DFT results

C12H12Br2CdN2O2 in No. 2
functional: r2SCAN+rVV10
remark: without LO-TO splitting
top zone-centre optical mode: 3200 1/cm